First-principles data

Task: estimate the GGA-PBEsol result for Al4N3P (space group P-43m) (+1.5% biaxial strain in the (001) plane).
Answer: wavenumber of the lowest-lying optical phonon at the Brillouin zone centre (negative if imaginary) 231.5 cm⁻¹, directionally averaged lattice thermal conductivity κ_L at 300 K 56.54 W/mK, κ_L perpendicular to c at 300 K 57.40 W/mK, phonon thermal conductivity along the c-axis at 300 K 54.82 W/mK and isotopically pure lattice thermal conductivity κ_pure at 300 K, averaged over x, y and z 56.55 W/mK

Task: estimate the GGA-PBEsol result for trigonal Al₅Ru (space group P3̄m1, #164).
Answer: density of electronic states g(E) within roughly 0.2 eV on either side of the Fermi level 0.454 states/eV per atom, isotropic shear modulus μ (Hill approximation) 54.62 GPa, VRH Young's modulus 139.9 GPa, C11 192.0 GPa, C12 61.30 GPa and C13 65.22 GPa

Task: estimate the r²SCAN result for tetragonal InRh₃Zn₂ (space group P4/mmm, #123).
Answer: 300 K lattice-scattering resistivity in the basal plane 4.013 μΩ·cm, phonon-limited resistivity along the c axis at 300 K 5.190 μΩ·cm, e-ph coupling constant 0.124 and mean free path l_e of conduction electrons at 300 K 26.68 nm

Task: estimate the HSE result for monoclinic Cd₃HgS₂SeTe (space group Cm, #8).
Answer: mean interatomic distance between selenium and its 4 nearest neighbouring atoms 2.671 Å and mean interatomic distance between sulfur and its 4 nearest neighbouring atoms 2.586 Å

Q: What does PET-OMat-S (machine-learned potential) give for tetragonal AgPt₂Zr (space group I4/mmm, #139) (remark: without LO-TO splitting)?
A: The maximum zone-center phonon frequency (no LO-TO splitting) is 193 cm⁻¹.

Task: estimate the HISS result for Hf2TaSn (space group Cmcm).
Answer: calculated energy gap 0.00 eV

Q: What does GGA-PBEsol give for PbSi3CGe3 (space group Pmm2)?
A: The density of electronic states g(E) within roughly 0.2 eV on either side of the Fermi level is 0.025 states/eV per atom, the isotropic shear modulus μ (Hill approximation) is 51.58 GPa, the VRH Young's modulus is 127.7 GPa, the Poisson's ratio ν_H in the Hill approximation is 0.237, the polycrystalline longitudinal sound velocity is 5.288 km s⁻¹ and the transverse wave speed c_T in a polycrystalline solid is 3.103 km s⁻¹.

Task: estimate the PET-OMat-S (machine-learned potential) result for tetragonal MoRuZr (space group I4mm, #107) (remark: without LO-TO splitting).
Answer: maximum zone-center phonon frequency (no LO-TO splitting) 218 cm⁻¹

Q: What does r²SCAN give for MgYCu2 (space group P63/mmc)?
A: The C33 is 115.7 GPa, the C44 is 34.65 GPa, the Poisson's ratio ν_H in the Hill approximation is 0.321, the polycrystalline longitudinal sound velocity is 4.683 km s⁻¹, the transverse wave speed c_T in a polycrystalline solid is 2.405 km s⁻¹ and the Debye temperature (elastic) is 303.2 K.

Q: What does DFT-LDA give for orthorhombic Mo₃N₂W (space group Pmm2, #25) (-1% uniaxial strain along [001])?
A: The calculated energy gap is 0.00 eV.

Task: estimate the PET-MAD-S 1.6 (machine-learned potential) result for monoclinic GaInSb₂ (space group P2/m, #10) (remark: doubtful).
Answer: wavenumber of the lowest-lying optical phonon at the Brillouin zone centre (negative if imaginary) 48.37 cm⁻¹

Task: estimate the r²SCAN result for trigonal Ga₂LaNi₂Sc (space group P3̄m1, #164) (on the lattice of LaScNi2Sn2) (remark: doubtful: a control may not isolate what it is meant to, or may not be quite as described).
Answer: density of electronic states g(E) within roughly 0.2 eV on either side of the Fermi level 0.627 states/eV per atom, direction-averaged ω_p 2.799 eV, unscreened plasma energy in the basal plane 2.703 eV, ħω_p,c 2.981 eV, product of resistivity and electron mean free path, averaged over directions 24.95 10⁻¹⁶ Ω m² and resistivity–mean free path product in the basal plane 28.57 10⁻¹⁶ Ω m²

Q: What does DFT-LDA give for CaSnWO6 (space group P312)?
A: The CBM effective mass is 0.62 m_e.

Q: What does HSE06+D3(BJ) give for monoclinic N₂O₂S₂Se (space group C2/c, #15) (at 1.5 GPa)?
A: The calculated energy gap is 2.27 eV.

Q: What does r²SCAN give for orthorhombic Ba₄CuPt₂Sb₄Zn (space group Imm2, #44) (-1% uniaxial strain along [001])?
A: The wavenumber of the lowest-lying optical phonon at the Brillouin zone centre (negative if imaginary) is 48.93 cm⁻¹.

Task: estimate the MACE-MPA-0 (machine-learned potential) result for Cu2CdTiS2Te2 (space group Fmm2) (at 2 GPa).
Answer: volume 23.9 Å³/atom